Computed values

Crystal & Symmetry & Case & Method & Result \\
\hline
Pt2SSe3 & P3m1 & - & PBE+D3(BJ) & mean atomic volume 19 Å^3/atom \\
ordered HgS$_{0.5}$Se$_{0.5}$ & P3m1 & +2% [0001] uniaxial strain, lateral dimensions fixed & r²SCAN & minimum optical phonon frequency ω$_{min}$ at the Γ point (imaginary modes negative) 21.00 1/cm \\
Ga4SbN3 & P-43m & on the lattice of Ga4AsN3 & LAK & DOS near E$_{F}$ (about ±0.2 eV) 0.191 states/eV per atom \\
NaReO4 & I41/amd & - & LDA & computed direct band gap 3.907 eV \\
Cu$_{2}$SnSiO$_{4}$ & Cm & - & rev-vdW-DF2 & mean atomic volume 15 Å^3/atom \\
Ga4Te2SeS & P3m1 & +2.4% biaxial strain in the (0001) plane, other dimensions held & PBE+D3(BJ) & computed direct band gap 0.270 eV \\
tetragonal BiFeO$_{3}$ & - & (001) plane strained biaxially by +1.6%, remaining dimensions unchanged & rev-vdW-DF2 & average nearest-neighbour interatomic distance 2.004 Å; minimum distance from Fe to its nearest neighbors 1.846 Å; maximum distance from Fe to its first-shell neighbors 1.996 Å \\
GeHf$_{2}$O$_{6}$ & C222 & (100) plane strained biaxially by +2%, remaining dimensions unchanged & PBE & electron effective mass 0.69 m_e \\